1. SiC (carborundum) (F-43m, cubic), relaxed [100] tensile loading at a fixed hydrostatic pressure of −2 GPa, stress and strain measured from equilibrium at that pressure: r2SCAN meta-GGA ΔV/V_0 at 1% tensile strain 0.5 %, ΔV/V_0 at 2.5% tensile strain 1.4 %, ΔV/V_0 at 5% tensile strain 2.9 %, ΔV/V_0 at 7.5% tensile strain 4.6 %, ΔV/V_0 at 10% tensile strain 6.4 %, ΔV/V_0 at 12.5% tensile strain 8.3 %
2. AlN (P63mc), ordered alloy with Be on 1 of 8 Al sites, wurtzite structure, neutral Al7BeN8 cell of symmetry P3m1, in tension along [0001], other stresses relaxed: r2SCAN meta-GGA (remark: the cell distorts with no load, and only one orientation of that was followed) ΔV/V_0 at 15% tensile strain 11.7 %, ΔV/V_0 at 16.5% tensile strain 13.2 %, ΔV/V_0 at 17.5% tensile strain 14.2 %, ΔV/V_0 at 18.8% tensile strain 15.6 %, ΔV/V_0 at 20% tensile strain 17.2 %
3. InAs (indium(III) arsenide) (F-43m, cubic), uniaxial strain ⊥ (100), zero transverse strain: r2SCAN meta-GGA ΔV/V_0 at 18% tensile strain 18.0 %, ΔV/V_0 at 21% tensile strain 21.0 %, ΔV/V_0 at 24% tensile strain 24.0 %, ΔV/V_0 at 27% tensile strain 27.0 %, ΔV/V_0 at 30% tensile strain 30.0 %, ΔV/V_0 at 33% tensile strain 33.0 %
4. TiSi2 (Cmcm), C49 structure, axes a < c < b, in shear on (010) along [001], other stresses relaxed: r2SCAN meta-GGA relative volume change at 1.4% shear strain 0.0 %, relative volume change at 3.5% shear strain 0.2 %, relative volume change at 7% shear strain 0.7 %, relative volume change at 10.5% shear strain 1.5 %, relative volume change at 14% shear strain 2.6 %, relative volume change at 17.5% shear strain 3.7 %